Calculated properties

Calculations on tetragonal YSi2 (001) on a TaAs (001) substrate with r2SCAN+rVV10 yield a work of interfacial separation of 1.62 J/m^2 and a Φ(YSi2) − Φ(TaAs) of 0.21 eV.
Calculations on Cu2O (110) on a cubic ZnS (110) substrate with r2SCAN+rVV10 yield a work of interfacial separation of 0.77 J/m^2 and an interfacial dipole energy of 0.11 eV.
Calculations on AlPO4 (10−12) (berlinite structure) covered by Cr (110) with r2SCAN+rVV10 (remark: this method failed a lab check: a work of adhesion's change between two substrates) yield a work of separation (WoS) of 1.51 J/m^2, a work of adhesion (lesser of the work of separation and twice the metal surface energy) of 1.51 J/m^2 and a Young–Dupré contact angle of 124 deg.
With r2SCAN+rVV10, we obtain for ZrC (110) (rock salt structure) covered by TiN (001) a work of separation (WoS) of 2.25 J/m^2, a work of adhesion (lesser of the work of separation and twice the metal surface energy) of 2.25 J/m^2 and a Young–Dupré contact angle of 79 deg.
With r2SCAN+rVV10, we obtain for Ta-ended Ta2N (0001) (ε-Fe2N structure) covered by TiN (001) a work of separation (WoS) of 3.35 J/m^2, a work of adhesion (lesser of the work of separation and twice the metal surface energy) of 2.94 J/m^2 and a Young–Dupré contact angle of 0 deg.
With r2SCAN+rVV10, we obtain for P3121 GeO2(10-11) on R-3m B(11-20) a work of interfacial separation of 2.58 J/m^2 and an interfacial dipole energy of 0.25 eV.
Calculations on TaP (001) on a BiOF (001) substrate with r2SCAN+rVV10 (remark: this method failed a lab check: work of separation) yield a work of interfacial separation of 0.42 J/m^2.
With r2SCAN+rVV10, we obtain for KPrO2 (0001) on a SrTa4O11 (11-20) substrate a work of interfacial separation of 1.11 J/m^2 and an interfacial dipole energy of -3.28 eV.